Computed values

ordered Sc0.25Al0.75N (#6) was studied in r2SCAN+rVV10, where its heat of formation equals -1.68 eV/atom.
Within r2SCAN+rVV10, ordered AgAlTe1.5S0.5 (#5) is found to have a heat of formation of -0.50 eV/atom.
Gd6WO12 (#148) was studied in r2SCAN+rVV10, where its heat of formation equals -3.58 eV/atom. Experiment gives Gd6WO12 (phase not stated) a formation enthalpy of -6410.3 kJ/mol (298 K).
Ni5Zn2Sb (#65) was studied in r²SCAN, where its heat of formation equals -0.12 eV/atom.